r²SCAN+rVV10 predicts that the ligand transfer F* + SiCl4 → Cl* + SiFCl3, which hands Cl to a top Ga atom (originally bonded to 5 F) on amorphous GaF3 (1.39 nm² cell) (remark: one site of one small amorphous model) has a length of the new Cl-Ga bond in the product of 2.08 Å.